1. Zr<sub>4</sub>HfSiN<sub>2</sub> in No. 187, on the lattice of Ti4HfSiN2: HSE12s near-Fermi-level density of states (DOS, window half-width ≈ 0.2 eV) 0.379 states/eV per atom
2. Ru<sub>2</sub>NiSn<sub>3</sub> in No. 65, on the lattice of Fe2NiSn3: r2SCAN near-Fermi-level density of states (DOS, window half-width ≈ 0.2 eV) 0.432 states/eV per atom, Voigt–Reuss–Hill shear modulus 74.65 GPa, Hill Young's modulus E<sub>H</sub> 196.0 GPa, max. atomic spin moment m<sub>s</sub> 0.756 μB, Poisson's ratio from the Hill-averaged bulk and shear moduli 0.313, aggregate compressional wave velocity V<sub>P</sub> 5.388 km/s
3. Ba2Pd3O5 in Cmmm: r2SCAN near-Fermi-level density of states (DOS, window half-width ≈ 0.2 eV) 0.559 states/eV per atom
4. Ba<sub>2</sub>Au<sub>4</sub>Zn<sub>3</sub>Ga in No. 115, +4.5% biaxial strain in the (001) plane: LDA near-Fermi-level density of states (DOS, window half-width ≈ 0.2 eV) 0.368 states/eV per atom
5. Mn<sub>3</sub>N in No. 182: PBEsol near-Fermi-level density of states (DOS, window half-width ≈ 0.2 eV) 1.259 states/eV per atom, spin polarization around the Fermi energy 18.62 %, max. atomic spin moment m<sub>s</sub> 0.862 μB
6. Cr<sub>5</sub>Ru<sub>3</sub> in No. 65: rVV10 near-Fermi-level density of states (DOS, window half-width ≈ 0.2 eV) 0.990 states/eV per atom, max. atomic spin moment m<sub>s</sub> 0.000 μB
7. TiMnPdCd in No. 47, +1.5% biaxial strain in the (010) plane: LDA (remark: doubtful) near-Fermi-level density of states (DOS, window half-width ≈ 0.2 eV) 0.833 states/eV per atom, mean Fermi speed 2.612 10⁵ m/s, spin polarization around the Fermi energy -56.18 %, max. atomic spin moment m<sub>s</sub> 2.282 μB
8. IrCu in No. 221: HSE06 near-Fermi-level density of states (DOS, window half-width ≈ 0.2 eV) 0.416 states/eV per atom, spin polarization around the Fermi energy -22.05 %, max. atomic spin moment m<sub>s</sub> 0.975 μB
9. CrAsS<sub>4</sub> in No. 12, started as C2/m (form 2): r²SCAN+rVV10 near-Fermi-level density of states (DOS, window half-width ≈ 0.2 eV) 0.323 states/eV per atom, spin polarization around the Fermi energy 44.42 %, max. atomic spin moment m<sub>s</sub> 2.631 μB, total energy with respect to the C2/m structure (form 1) 4.400 meV per atom
10. MoIr<sub>3</sub> in No. 194, +3% uniaxial strain along [1-100], other dimensions held: HSE06 near-Fermi-level density of states (DOS, window half-width ≈ 0.2 eV) 0.485 states/eV per atom, E<sub>strained</sub> − E<sub>unstrained</sub> 24.84 meV per atom, longitudinal stress in uniaxial tension (+) or compression (−) 18.23 GPa
11. rock-salt InSb: r2SCAN near-Fermi-level density of states (DOS, window half-width ≈ 0.2 eV) 0.607 states/eV per atom, mean Fermi speed 9.828 10⁵ m/s
12. TaNbN<sub>2</sub> in No. 8, at 6 GPa: r2SCAN near-Fermi-level density of states (DOS, window half-width ≈ 0.2 eV) 0.242 states/eV per atom
13. Cd<sub>2</sub>SnSSe<sub>2</sub> in No. 164: r2SCAN near-Fermi-level density of states (DOS, window half-width ≈ 0.2 eV) 0.070 states/eV per atom
14. LuPtC<sub>2</sub> in No. 129: r2SCAN near-Fermi-level density of states (DOS, window half-width ≈ 0.2 eV) 0.244 states/eV per atom
15. HfNi2Si2 in I4/mmm: TPSS near-Fermi-level density of states (DOS, window half-width ≈ 0.2 eV) 0.514 states/eV per atom
16. HfTiSSe<sub>2</sub>Te in No. 6: r²SCAN+D3(BJ) (remark: doubtful: the cell's symmetry or starting geometry may have kept it from a lower structure) near-Fermi-level density of states (DOS, window half-width ≈ 0.2 eV) 0.170 states/eV per atom
17. FePd5 in P4/mmm: PBEsol near-Fermi-level density of states (DOS, window half-width ≈ 0.2 eV) 1.306 states/eV per atom, spin polarization around the Fermi energy -17.93 %, max. atomic spin moment m<sub>s</sub> 3.070 μB
18. Mn<sub>2</sub>Co<sub>3</sub>Sn in No. 65: r2SCAN near-Fermi-level density of states (DOS, window half-width ≈ 0.2 eV) 0.659 states/eV per atom, spin polarization around the Fermi energy 32.43 %, max. atomic spin moment m<sub>s</sub> 3.327 μB
19. Ru<sub>2</sub>PtAl<sub>3</sub> in No. 123: r2SCAN near-Fermi-level density of states (DOS, window half-width ≈ 0.2 eV) 0.426 states/eV per atom, Voigt–Reuss–Hill shear modulus 107.7 GPa, Hill Young's modulus E<sub>H</sub> 277.4 GPa, elastic modulus C<sub>11</sub> 327.4 GPa, elastic modulus C<sub>12</sub> 179.5 GPa, elastic modulus C<sub>13</sub> 141.8 GPa
20. Sn<sub>7</sub>C in No. 6: r2SCAN near-Fermi-level density of states (DOS, window half-width ≈ 0.2 eV) 0.208 states/eV per atom
21. TiMoCo<sub>6</sub> in No. 187: LDA near-Fermi-level density of states (DOS, window half-width ≈ 0.2 eV) 0.956 states/eV per atom
22. Ti<sub>4</sub>Al<sub>3</sub> in No. 191, +2% uniaxial strain along [11-20], other dimensions held: vdW-DF-C09 near-Fermi-level density of states (DOS, window half-width ≈ 0.2 eV) 0.600 states/eV per atom
23. Sr<sub>2</sub>N in No. 166: r2SCAN near-Fermi-level density of states (DOS, window half-width ≈ 0.2 eV) 0.292 states/eV per atom, mean Fermi speed 5.089 10⁵ m/s
24. IrGe in Pnma, at 6 GPa: PBEsol near-Fermi-level density of states (DOS, window half-width ≈ 0.2 eV) 0.528 states/eV per atom
25. MnTe3 in P21/m: HSE06 near-Fermi-level density of states (DOS, window half-width ≈ 0.2 eV) 0.369 states/eV per atom, spin polarization around the Fermi energy 48.63 %, max. atomic spin moment m<sub>s</sub> 3.825 μB
26. Hf<sub>2</sub>AuAl in No. 139: LDA near-Fermi-level density of states (DOS, window half-width ≈ 0.2 eV) 0.873 states/eV per atom, mean Fermi speed 4.326 10⁵ m/s
27. Nb<sub>8</sub>Au in No. 139: HISS near-Fermi-level density of states (DOS, window half-width ≈ 0.2 eV) 0.693 states/eV per atom
28. D022 NbPd3 in I4/mmm, at 2 GPa: r2SCAN near-Fermi-level density of states (DOS, window half-width ≈ 0.2 eV) 0.450 states/eV per atom, mean Fermi speed 4.765 10⁵ m/s
29. GeSi<sub>6</sub>C<sub>3</sub> in No. 160, at 4.5 GPa: rev-vdW-DF2 near-Fermi-level density of states (DOS, window half-width ≈ 0.2 eV) 0.292 states/eV per atom
30. YAl2Ga6 in P6/mmm: PBEsol near-Fermi-level density of states (DOS, window half-width ≈ 0.2 eV) 0.400 states/eV per atom
31. Lu<sub>4</sub>SiSe<sub>3</sub> in No. 139: LDA near-Fermi-level density of states (DOS, window half-width ≈ 0.2 eV) 0.313 states/eV per atom
32. V in P63/mmc: PBEsol near-Fermi-level density of states (DOS, window half-width ≈ 0.2 eV) 1.590 states/eV per atom, mean Fermi speed 2.544 10⁵ m/s